NaBe4P3 (Cmcm), (021) surface | r2SCAN | surface energy σ: 0.57 J m⁻²
La9C48O8 (P-3m1) | r2SCAN | V/N: 12.3 Å3/atom